Calculated properties

According to r²SCAN, WP (P6₃/mmc) has a ΔE_f of -0.35 eV/atom.